interstitial H near the interface of orthorhombic Hf0.5Zr0.5O2(100) on amorphous SiO2, 2.3 Å into the orthorhombic Hf0.5Zr0.5O2 from interface 1, bonded to 1 O at charge +1, bonded to 1 Si at charge -1 by r²SCAN (remark: one site in one model; a metastable level in HSE06; the H stays a proton, with its electrons on the stack's own atoms; its depth differs with its charge; the same calculation in HSE06 missed its lab check) => trap level Et(0/-1) referenced to EV of orthorhombic Hf₀.₅Zr₀.₅O₂ 0.82 eV